Relaxed structures from a DFT study of the gas-phase oxidative addition Ru(chd)(CO)2 + HBr → RuH(chd)Br(CO)2; chd: 1,3-cyclohexadiene

They can include metastable forms and fragments. Learned potentials proposed many of the starting structures.

A free molecule (1 Br, 8 C, 9 H, 2 O and 1 Ru atoms, singlet), relaxed in ωB97X-D3(BJ):
21
pbc="F F F"
Ru -0.416 -0.842 -0.66
Br 1.648 -2.101 0.239
C -0.615 1.302 -0.802
H -1.102 1.706 -1.69
C -1.398 0.815 0.313
H -2.488 0.845 0.284
C -0.674 0.163 1.329
H -1.256 -0.37 2.087
C 0.689 0.658 1.769
H 0.531 1.452 2.519
H 1.218 -0.161 2.274
C 1.521 1.175 0.583
H 1.792 2.237 0.722
H 2.46 0.611 0.505
C 0.769 1.06 -0.727
H 1.355 1.253 -1.632
C 0.249 -1.468 -2.36
O 0.66 -1.799 -3.366
C -1.329 -2.451 -0.11
O -1.879 -3.377 0.251
H -1.735 -0.709 -1.527

The reactants' complex (1 Br, 8 C, 9 H, 2 O and 1 Ru atoms, singlet), relaxed in ωB97X-D3(BJ):
21
pbc="F F F"
Ru -0.11 -0.909 -0.614
C 0.509 -0.578 1.426
H 0.906 -1.358 2.08
C -0.873 -0.297 1.339
H -1.606 -0.915 1.868
C -1.251 0.687 0.364
H -2.327 0.791 0.185
C -0.449 1.982 0.28
H -0.692 2.493 -0.664
H -0.762 2.665 1.091
C 1.06 1.689 0.367
H 1.517 2.203 1.231
H 1.58 2.065 -0.528
C 1.306 0.189 0.478
H 2.361 -0.098 0.403
C 1.119 -2.298 -1.029
O 1.896 -3.11 -1.261
C 0.014 0 -2.271
O 0.165 0.657 -3.199
Br -2.259 -2.321 -1.138
H -2.104 -3.534 -0.406
